First-principles data

- indium strontium phosphide (In4SrP2) in R-3m, on the lattice of Li4SrP2: DFT-LDA electronic DOS in a window of about ±0.2 eV centered on the Fermi energy 0.660 states/eV per atom
- intermetallic NiFe in Pm-3m: optB88-vdW electronic DOS in a window of about ±0.2 eV centered on the Fermi energy 1.514 states/eV per atom, average electron speed at the Fermi level 2.457 10⁵ m/s, spin polarization near the Fermi level -83.09 %, highest spin moment of any atom 2.641 μB; vs measured: Fe0.5Ni0.5 (alloy, Fm-3m): ordered moment = 2.6 μB (for Fe, neutron diffraction and magnetometry)
- Al in Fm-3m, -2% uniaxial strain along [111]: revPBE electronic DOS in a window of about ±0.2 eV centered on the Fermi energy 0.382 states/eV per atom, average electron speed at the Fermi level 14.87 10⁵ m/s
- Mo2Hf2CN in Cmmm: DFT (PBE) electronic DOS in a window of about ±0.2 eV centered on the Fermi energy 0.595 states/eV per atom
- lithium lanthanum vanadium arsenide (LiLaVAs2) in Pmmm, +2.4% biaxial strain in the (100) plane: rSCAN electronic DOS in a window of about ±0.2 eV centered on the Fermi energy 0.540 states/eV per atom, spin polarization near the Fermi level 20.43 %, highest spin moment of any atom 2.212 μB
- cubic Laves phase Ir2Y: LDA (VWN) electronic DOS in a window of about ±0.2 eV centered on the Fermi energy 0.597 states/eV per atom
- tin silicide (Sn3Si5) in R3m, on the lattice of Ge3Si5: DFT (PBEsol) electronic DOS in a window of about ±0.2 eV centered on the Fermi energy 0.102 states/eV per atom
- intermetallic GaAl2 in P-3m1: DFT (r2SCAN) electronic DOS in a window of about ±0.2 eV centered on the Fermi energy 0.359 states/eV per atom, average electron speed at the Fermi level 14.28 10⁵ m/s